First-principles data

When the Ru-Ir-Ni-Al compound RuIr$_{2}$NiAl$_{4}$ in R$\bar{3}$m, no. 166 is calculated with DFT-PBEsol, the near-Fermi-level density of states (DOS, window half-width ≈ 0.2 eV) is 0.459 states/eV per atom.

We ran DFT-PBEsol on the (001) face of platinum cobalt silicide (PtCo$_{2}$Si$_{6}$) in Immm, no. 71 (slab thickness = 5.7 Å) and found that its near-Fermi-level density of states (DOS, window half-width ≈ 0.2 eV) is 0.405 states/eV per atom.

We ran DFT (r2SCAN) on the (110) face of aluminum nitride (AlN) in F$\bar{4}$3m, no. 216 (slab thickness = 18.5 Å) and found that its ionization potential (IP) is 5.82 eV. Experimentally, AlN (P63mc) has an ionisation energy of 9.5 eV (air-exposed epitaxial film, unchanged after sputter and anneal, synchrotron ARUPS).

We ran PBEsol+D3 on the (11-20) surface of In3AlP4 in P3m1 (10.2 Å film) (remark: doubtful: it includes the strain energy of another functional's geometry) and found that its surface energy per unit area is 0.82 J m-2.